{"formula": "Cd-Al compound Cd5Al2", "sg": "C2/c, No. 15", "case": "lattice parameters set to Ag5Al2 values", "xc": "AM05", "calculated band gap [eV]": 0.00}
{"formula": "ordered Sn0.2Ge0.8Se", "sg": "Immm, No. 71", "case": "under uniaxial strain of -2% in the [001] direction", "xc": "PET-OMat-S (machine-learned potential)", "volume [Å³ per atom]": 23.6}
{"formula": "Pd-Cu-Sn compound PdCuSn6", "sg": "P-1, No. 2", "xc": "HSE06", "volume [Å³ per atom]": 23.9}
{"formula": "KScBi2O6", "sg": "R3", "xc": "WC", "mean electron effective mass [electron masses]": 0.44}